Calculated properties

LaCoNiGa₅ in Imm2 by r2SCAN+rVV10 → density of states N(E) averaged over approximately EF ± 0.4 eV 0.393 states/eV per atom, ΔE_mix vs. Immm LaCo₂Ga₅ and Immm LaNi₂Ga₅ -4.603 meV/atom
Li3ScBi2 in C2/m by GAM (remark: doubtful: the average over energy may be far from the value at the Fermi level itself, and can even change the other way) → density of states N(E) averaged over approximately EF ± 0.4 eV 0.275 states/eV per atom
TiCo2Al2 in R3m, (11-20) surface, 6.9 Å film by DFT-PBEsol → average nearest-neighbor distance ⟨dNN⟩ 2.316 Å, film thickness (nucleus to nucleus) 5.986 Å, minimum interatomic distance 2.212 Å
CsNaCd₂Sb₂(112̄0) surface in P3̄m1, 9.7 Å slab by hybrid DFT (HSE06) (remark: doubtful: this k-mesh is coarse for a metal) → electron affinity χ 2.6 eV
Ag4SSe in P4mm, Zn substituting for Ag, 1 in 16 by r2SCAN+rVV10 → substitutional energy 0.6 eV
MgCd₆Te₇ in Imm2, Mgᵢ×, 28-site supercell by SG4 → calculated maximum gap around the Fermi energy 0.426 eV, calculated ε(lowest unoccupied) − ε(highest occupied) 0.426 eV
ordered BaSe₀.₅Te₀.₅(112̄0) surface in R3̄m, 14.3 Å slab by hybrid DFT (HSE06) → surface formation energy 0.6 J m-2
Sc₃Co₂Zn in P4/mmm by MGGAC → density of states N(E) averaged over approximately EF ± 0.2 eV 0.412 states/eV per atom